hexagonal Ti₂AlC(0001) on a cubic LaAlO₃(110) substrate
functional: r2SCAN+rVV10
minimum atom–atom distance between film and substrate: 2.00 Å
interface dipole barrier: 1.80 eV

cubic TiW(100) [bcc (100)] on a cubic SrSe(100) substrate
functional: r2SCAN+rVV10
minimum atom–atom distance between film and substrate: 2.67 Å
interface dipole barrier: 1.52 eV

cubic HoHg(110) on a tetragonal PtS(101) substrate
functional: r2SCAN+rVV10
minimum atom–atom distance between film and substrate: 2.58 Å
interface dipole barrier: -1.15 eV

cubic Y₂C₃(100) on a tetragonal K₂HgO₂(001) substrate
functional: r2SCAN+rVV10
minimum atom–atom distance between film and substrate: 2.00 Å
interface dipole barrier: 1.71 eV

hexagonal Ti₂GaN(0001) on a cubic Cu₂O(111) substrate
functional: r2SCAN+rVV10
minimum atom–atom distance between film and substrate: 1.96 Å
interface dipole barrier: 0.41 eV

tetragonal La₂BiO₂(101) on a tetragonal ZrO₂(101) substrate
functional: r2SCAN+rVV10
minimum atom–atom distance between film and substrate: 1.93 Å
interface dipole barrier: -1.75 eV

orthorhombic CrB₄(101) on a hexagonal InN(101̄0) substrate
functional: r2SCAN+rVV10
minimum atom–atom distance between film and substrate: 1.53 Å
interface dipole barrier: 0.90 eV

P21/m MoTe2(001) on R3m GeTe(11-20)
functional: r2SCAN+rVV10
minimum atom–atom distance between film and substrate: 3.47 Å
interface dipole barrier: -0.05 eV